Relaxed structures from a DFT study of Hf on Zr's site next to Si on Zr's site in ZrO2 (P21/c)

They can include metastable forms, forms that only their symmetry keeps from distorting, and reference structures, such as a clean host or a free molecule. Many lattices were held, and may come from another functional. Learned potentials proposed many of the starting structures, and made any amorphous part.

A supercell with the defect (1 Hf, 48 O, 1 Si and 22 Zr atoms), relaxed in r2SCAN:
72
Lattice="-6.0151 5.2249 5.2704 -6.0151 -5.2249 5.2704 3.43 0 10.5114" pbc="T T T"
O -3.455 0.927 3.394
Zr -1.72 -0.173 3.74
Zr -4.656 -2.914 4.165
Zr -4.672 2.394 4.191
O -3.01 -1.671 4.494
O -1.114 1.276 5.186
O -0.617 -1.269 5.38
O -5.789 3.872 5.41
O -6.226 -1.481 5.614
O -3.882 -3.523 6.036
O -3.932 1.672 6.055
Zr -2.211 -2.375 6.351
Zr -2.263 2.839 6.377
Zr -5.173 -4.951 6.801
Zr 0.042 0.241 6.78
Zr -5.171 0.139 6.852
O -3.432 -0.929 7.127
O -6.695 1.334 7.785
O -1.551 1.345 7.777
O -6.627 -3.931 7.888
O -1.069 -1.319 8.022
O -6.218 3.865 8.024
O -6.085 -1.188 8.244
O -9.452 0.884 8.642
O -4.276 -4.251 8.665
O -4.299 0.943 8.662
O 0.821 0.945 8.677
Hf -7.732 -0.248 9.03
Zr -2.636 -0.229 9.012
Zr 2.531 -0.24 8.997
Zr -5.571 -2.824 9.41
Zr -5.534 2.392 9.409
O -8.991 -1.703 9.731
O -3.821 3.519 9.734
O -3.796 -1.706 9.754
O -7.109 1.261 10.389
O -1.852 1.279 10.435
O -6.695 -1.273 10.703
O -1.463 -1.251 10.69
O -4.762 -3.514 11.314
O -4.746 1.686 11.282
O 0.633 1.905 11.278
Zr -3.056 -2.375 11.627
Zr -3.071 2.857 11.631
Zr -5.992 0.232 12.033
Zr -0.729 0.266 12.059
O 0.914 -0.881 12.332
O -9.458 -0.897 12.381
O -4.277 -0.91 12.371
O -4.271 4.322 12.355
O -2.364 -3.876 12.987
O -7.53 1.353 13.024
O -2.374 1.352 13.022
O -7.102 -1.332 13.279
O -1.908 3.894 13.273
O -1.909 -1.303 13.353
O -5.167 0.983 13.881
Zr -8.672 -0.193 14.249
Zr -3.489 -0.153 14.197
Zr -6.478 -2.833 14.61
Zr -6.406 2.407 14.676
O -4.899 -1.508 14.974
O -4.697 3.516 15.002
O -2.699 -4.096 15.571
O -2.796 1.176 15.663
O -7.958 1.281 15.664
O -7.51 -1.268 15.924
Si -4.386 -1.985 16.483
O -5.613 1.68 16.549
Zr -3.912 2.819 16.898
Zr -6.85 0.237 17.291
O -5.012 -0.932 17.57

A supercell with the defect (1 Hf, 48 O, 1 Si and 22 Zr atoms), relaxed in HSE06:
72
Lattice="-6.0151 5.2249 5.2704 -6.0151 -5.2249 5.2704 3.43 0 10.5114" pbc="T T T"
O -3.447 0.941 3.38
Zr -1.723 -0.174 3.742
Zr -4.641 -2.924 4.159
Zr -4.668 2.389 4.199
O -3.018 -1.661 4.512
O -1.101 1.279 5.186
O -0.631 -1.268 5.39
O -5.801 3.859 5.419
O -6.252 -1.475 5.613
O -3.868 -3.538 6.019
O -3.918 1.659 6.04
Zr -2.218 -2.372 6.352
Zr -2.261 2.837 6.376
Zr -5.162 -4.954 6.803
Zr 0.047 0.243 6.784
Zr -5.168 0.144 6.862
O -3.442 -0.943 7.145
O -6.682 1.335 7.779
O -1.537 1.343 7.777
O -6.605 -3.957 7.905
O -1.081 -1.317 8.032
O -6.233 3.859 8.032
O -6.092 -1.188 8.251
O -4.253 -4.228 8.64
O -9.442 0.898 8.623
O -4.29 0.959 8.644
O 0.836 0.965 8.658
Hf -7.733 -0.249 9.034
Zr -2.639 -0.23 9.011
Zr 2.53 -0.246 8.998
Zr -5.562 -2.83 9.408
Zr -5.53 2.392 9.41
O -8.999 -1.692 9.748
O -3.808 -1.686 9.772
O -3.837 3.539 9.754
O -7.093 1.262 10.384
O -1.834 1.276 10.433
O -6.703 -1.272 10.712
O -1.478 -1.254 10.697
O -4.748 -3.535 11.29
O -4.731 1.666 11.26
O 0.642 1.915 11.26
Zr -3.063 -2.373 11.623
Zr -3.078 2.859 11.631
Zr -5.985 0.234 12.033
Zr -0.739 0.258 12.071
O -9.468 -0.916 12.399
O -4.287 -0.928 12.39
O 0.901 -0.892 12.353
O -4.286 4.301 12.378
O -2.351 -3.872 12.975
O -2.367 1.349 13.019
O -7.513 1.352 13.015
O -7.116 -1.335 13.286
O -1.922 3.893 13.281
O -1.919 -1.3 13.359
O -5.15 1.007 13.859
Zr -8.676 -0.196 14.245
Zr -3.494 -0.151 14.197
Zr -6.472 -2.834 14.613
Zr -6.399 2.405 14.674
O -4.932 -1.467 14.983
O -4.711 3.539 15.026
O -2.663 -4.117 15.556
O -2.78 1.171 15.658
O -7.945 1.283 15.652
O -7.53 -1.268 15.933
Si -4.408 -1.96 16.478
O -5.604 1.668 16.53
Zr -3.92 2.824 16.902
Zr -6.852 0.243 17.284
O -5.029 -0.93 17.582

A supercell with the defect (1 Hf, 48 O, 1 Si and 22 Zr atoms), relaxed in PBEsol:
72
Lattice="-6.0151 5.2249 5.2704 -6.0151 -5.2249 5.2704 3.43 0 10.5114" pbc="T T T"
O -3.452 0.925 3.397
Zr -1.716 -0.179 3.741
Zr -4.651 -2.919 4.163
Zr -4.672 2.388 4.192
O -3.007 -1.673 4.495
O -1.11 1.276 5.186
O -0.619 -1.266 5.38
O -5.791 3.88 5.408
O -6.218 -1.458 5.604
O -3.878 -3.525 6.033
O -3.93 1.676 6.056
Zr -2.208 -2.367 6.351
Zr -2.26 2.847 6.376
Zr -5.172 -4.948 6.8
Zr 0.04 0.248 6.781
Zr -5.169 0.151 6.855
O -3.432 -0.927 7.129
O -6.69 1.337 7.786
O -1.553 1.343 7.774
O -6.626 -3.935 7.889
O -1.07 -1.322 8.021
O -6.218 3.863 8.023
O -6.083 -1.195 8.24
O -9.452 0.884 8.638
O -4.273 -4.25 8.66
O -4.297 0.942 8.665
O 0.819 0.94 8.675
Hf -7.727 -0.253 9.029
Zr -2.633 -0.238 9.012
Zr 2.534 -0.244 8.996
Zr -5.571 -2.831 9.412
Zr -5.535 2.387 9.411
O -8.992 -1.705 9.734
O -3.824 3.52 9.737
O -3.798 -1.709 9.755
O -7.104 1.262 10.391
O -1.858 1.276 10.435
O -6.694 -1.27 10.704
O -1.464 -1.251 10.688
O -4.758 -3.512 11.313
O -4.746 1.692 11.285
O 0.61 1.896 11.277
Zr -3.053 -2.366 11.628
Zr -3.069 2.864 11.631
Zr -5.992 0.24 12.036
Zr -0.734 0.269 12.062
O 0.911 -0.883 12.337
O -9.462 -0.898 12.384
O -4.275 -0.904 12.369
O -4.273 4.324 12.357
O -2.364 -3.873 12.987
O -7.527 1.355 13.025
O -2.371 1.354 13.025
O -7.106 -1.335 13.276
O -1.909 -1.305 13.349
O -1.912 3.893 13.272
O -5.165 0.977 13.885
Zr -8.67 -0.199 14.248
Zr -3.484 -0.159 14.2
Zr -6.487 -2.843 14.608
Zr -6.407 2.399 14.677
O -4.895 -1.528 14.956
O -4.698 3.517 15.004
O -2.701 -4.088 15.573
O -2.792 1.184 15.662
O -7.957 1.28 15.664
O -7.512 -1.267 15.92
Si -4.384 -1.994 16.481
O -5.611 1.683 16.549
Zr -3.91 2.828 16.897
Zr -6.856 0.243 17.288
O -5.02 -0.928 17.57

A supercell with the defect (1 Hf, 48 O, 1 Si and 22 Zr atoms), relaxed in RPBE:
72
Lattice="-6.0151 5.2249 5.2704 -6.0151 -5.2249 5.2704 3.43 0 10.5114" pbc="T T T"
O -3.467 0.911 3.415
Zr -1.718 -0.174 3.736
Zr -4.664 -2.908 4.165
Zr -4.677 2.393 4.188
O -3 -1.681 4.471
O -1.124 1.274 5.183
O -0.607 -1.265 5.373
O -5.78 3.898 5.402
O -6.183 -1.469 5.608
O -3.896 -3.508 6.049
O -3.947 1.692 6.075
Zr -2.206 -2.37 6.347
Zr -2.265 2.847 6.377
Zr -5.188 -4.936 6.798
Zr -5.172 0.145 6.848
Zr 0.039 0.246 6.778
O -3.421 -0.91 7.102
O -6.701 1.345 7.787
O -1.569 1.346 7.776
O -6.655 -3.891 7.864
O -1.057 -1.323 8.014
O -6.203 3.875 8.019
O -6.073 -1.194 8.232
O -4.306 -4.278 8.69
O -9.466 0.872 8.656
O -4.307 0.928 8.688
O 0.798 0.915 8.697
Hf -7.729 -0.252 9.024
Zr -2.633 -0.234 9.011
Zr 2.531 -0.234 8.994
Zr -5.576 -2.821 9.41
Zr -5.536 2.393 9.409
O -8.984 -1.721 9.714
O -3.78 -1.732 9.73
O -3.804 3.498 9.712
O -7.119 1.263 10.394
O -1.876 1.274 10.44
O -6.682 -1.271 10.7
O -1.447 -1.251 10.685
O -4.776 -3.486 11.341
O -4.764 1.716 11.312
O 0.606 1.882 11.299
Zr -3.052 -2.372 11.629
Zr -3.066 2.86 11.632
Zr -5.993 0.236 12.036
Zr -0.731 0.271 12.058
O -4.257 -0.881 12.342
O 0.925 -0.867 12.31
O -4.255 4.349 12.329
O -9.45 -0.873 12.358
O -2.376 -3.875 12.994
O -7.545 1.358 13.029
O -2.385 1.357 13.028
O -7.091 -1.334 13.274
O -1.898 -1.306 13.349
O -1.897 3.893 13.268
O -5.188 0.943 13.917
Zr -8.671 -0.196 14.246
Zr -3.484 -0.162 14.204
Zr -6.491 -2.843 14.612
Zr -6.412 2.403 14.677
O -4.845 -1.591 14.939
O -4.68 3.49 14.972
O -2.752 -4.057 15.586
O -2.808 1.183 15.665
O -7.97 1.275 15.67
O -7.49 -1.271 15.916
Si -4.35 -2.035 16.482
O -5.621 1.697 16.571
Zr -3.907 2.826 16.892
Zr -6.847 0.233 17.289
O -4.997 -0.938 17.541
